DFT results

the second intermediate in the aqueous cleavage of the Si-Si bond of SiF3-SiH3 (a cluster model of silicon) by HF2⁻ with NH4⁺ (3 further explicit waters, etchant at 1 mol/L, its parts already together, associative path; at this point: adduct) was studied in B3LYP-D4/C-PCM, where its Si–Si distance to the leaving group equals 2.384 Å.
the second transition state in the aqueous oxidation of the Si-Si bond of SiH(OH)-Si on an edge of a ten-atom cage cut from silicon and capped with H, as on a (100) face (a cluster model of silicon) by ClO⁻ (3 further explicit waters, etchant at 1 mol/L, multistep oxidation; at this point: Si-O forms, Si-Si breaks and O-Cl breaks) was studied in B3LYP-D4/C-PCM, where its Si–Si distance to the leaving group equals 2.447 Å and its magnitude of the imaginary wavenumber equals 226 cm⁻¹.